First-principles data

Task: estimate the HSE06, as a correction to r2SCAN+rVV10 result for LiZn8InSe7S3 (001) (space group No. 10).
Answer: HSE06 ionization potential 6.89 eV and E_vac − EC (HSE06) 4.47 eV